Calculated properties

amorphous HfO₂ with 6.7 OH per 100 Å² of surface, reaction [C4H10O3Si]H* + HfCl4 → [C4H10O3Si]HfCl3* + HCl at a full inhibitor layer of butyltrihydroxysilane (bound by Si(nBu)(OH)3 + OH* → SiC4H11O3* + H2O; 4.2 per nm²), less one molecule per cell,, 1.19 nm² slab cell, gas phase at 10 Pa
functional: transition-state theory on HSE06-D3(BJ)//r2SCAN+rVV10
remark: not checked against measurements; an unconfirmed saddle; one patch of a glass that a learned potential made; the reference layer relaxed to a lower form; with estimated vibrations
log10(k/s⁻¹) from the adsorbed state at 250 °C: 0.4

α-cristobalite SiO₂(101) slab terminated with chlorine at 4.9 atoms/nm², reaction Cl* + Hf(MeCp)2Me(OMe) → Me* + Hf(MeCp)2Cl(OMe) (Hf(MeCp)2Me(OMe) = methoxo(methyl)bis(methylcyclopentadienyl)hafnium), 1.63 nm² slab cell, gas phase at 10 Pa
functional: transition-state theory on HSE06-D3(BJ)//r2SCAN+rVV10
remark: r2SCAN+rVV10 missed its lab check on sticking probabilities; a higher saddle may lie on the way; with estimated vibrations
log10(k/s⁻¹) from the adsorbed state at 250 °C: -1.5

W(110) (clean surface), reaction Hf(NMe2)4 → C8H23HfN4* + H* (by C-H scission; Hf(NMe2)4 = tetrakis(dimethylamido)hafnium) at a full inhibitor layer of aniline (bound by aniline → C6H6N* + ½ H2; 2.7 per nm²), 1.48 nm² slab cell, gas phase at 10 Pa
functional: transition-state theory on rev-vdW-DF2//r2SCAN+rVV10
remark: not checked against measurements; an unconfirmed saddle; the inhibitors move aside, over an unknown barrier; with estimated vibrations
log10(k/s⁻¹) from the adsorbed state at 250 °C: -0.7

bare Mo(110), reaction MoO2Cl2 → MoO2Cl* + Cl* at a full inhibitor layer of pinacolborane (bound by HBpin → BC6H12O2* + ½ H2; 2.6 per nm²), 1.54 nm² cell, gas at 10 Pa
functional: transition-state theory on optB88-vdW//r2SCAN+rVV10
remark: not checked against measurements; from a constrained structure, not a true saddle; its electronic state is in doubt; the adsorbed precursor is ionized, so this holds only at about one per cell; the top may be a constrained point on the way into the layer; with estimated vibrations
log10(k/s⁻¹) from the adsorbed state at 400 °C: 0.9